DFT results

We ran rev-vdW-DF2 on the Mn_3 cluster on α-cristobalite SiO2(101) (2.4 OSiMe3/nm², 2.4 OH/nm²) (lowest-energy structure found, unreacted with the surface) (remark: the same calculation in r2SCAN+rVV10 missed its lab check; may include a change of the surface itself; an atom lies within the surface; rests on an intact structure that is metastable against reacting with the surface; its magnetic state differs between methods) and found that its binding energy per atom against free atoms (positive if bound) is 0.97 eV.